{"formula": "Sc5AlN6", "sg": "P2/m, #10", "case": "N-site O (ON) (site 3 of 4), 1 out of 12", "xc": "LDA", "substitution energy E_sub [eV]": -3.0}
{"formula": "Cu2InAlO4", "sg": "R-3m, #166", "case": "In-site Cd (CdIn), 1 out of 4", "xc": "PET-OMat-S (machine-learned potential)", "substitution energy E_sub [eV]": 1.6}
{"formula": "Li8S3O", "sg": "Pm-3m, #221", "case": "O-site As (AsO), 1 out of 4", "xc": "PBE", "substitution energy E_sub [eV]": 4.2}
{"formula": "WMoN2", "sg": "P63/mmc, #194", "case": "W-site Sb (SbW), 1 out of 8", "xc": "PET-MAD-S 1.6 (machine-learned potential)", "substitution energy E_sub [eV]": 4.6}
{"formula": "Li2SrGeS4", "sg": "I-42m", "case": "Sb substituting for Ge, under +0.8% of biaxial strain in the (001) plane, 1 in 4", "xc": "PET-OMat-S (machine-learned potential)", "substitution energy E_sub [eV]": 1.6}
{"formula": "WSSe", "sg": "P-3m1, #164", "case": "S-site As (AsS), at a (0001) biaxial strain of +1.5% (ordered structure's axes), site fraction 1/8", "xc": "PET-MAD-S 1.6 (machine-learned potential)", "remark": "doubtful: it includes the strain energy of another functional's geometry", "substitution energy E_sub [eV]": 1.7}
{"formula": "Nb2TiMoN4", "sg": "P-3m1, #164", "case": "Ti-site W (WTi), 1 out of 4", "xc": "PET-OMat-S (machine-learned potential)", "substitution energy E_sub [eV]": 2.4}
{"formula": "α-silicon nitride", "case": "Si-site B (BSi) (site 2 of 2), 1 out of 12", "xc": "SCAN", "remark": "doubtful: it includes the strain energy of another functional's geometry", "substitution energy E_sub [eV]": 3.0}
{"formula": "Sn2Si3Ge5", "sg": "Cm", "case": "In substituting for Si (site 2 of 3), 1 in 9", "xc": "LDA", "remark": "doubtful", "substitution energy E_sub [eV]": 0.2}
{"formula": "TaWSe4", "sg": "P-3m1, #164", "case": "Se-site As (AsSe) (site 4 of 4), 1 out of 24", "xc": "r2SCAN+D3(BJ)", "substitution energy E_sub [eV]": 1.8}
{"formula": "Cd2ZnS3", "sg": "P3m1", "case": "Al substituting for Zn, 1 in 4", "xc": "PBE", "substitution energy E_sub [eV]": 0.4}
{"formula": "cadmium oxide (CdO)", "sg": "Fm-3m, #225", "case": "O-site Cl (ClO), 1 out of 16", "xc": "SCAN", "remark": "doubtful: it includes the strain energy of another functional's geometry", "substitution energy E_sub [eV]": 1.9}